Q: What does DFT-PBEsol give for the band of the Hf-N stretch of NH bonded to three Hf (mixed with the bend of NH bonded to three Hf; the higher in wavenumber of 2 such; one mode per cell) at the reacting site after the step N-H* + HfCl4 → N-HfCl3* + HCl on aminated monoclinic HfO2(001) bearing 3.8 μ-NH2 and 3.8 μ-OH per nm² (1.1 nm² per periodic cell) (remark: not checked against measurements; the product may have lower forms; rough, from few k-points)?
A: The sum of the two in-plane components of the infrared intensity per cell is 4.9 km/mol.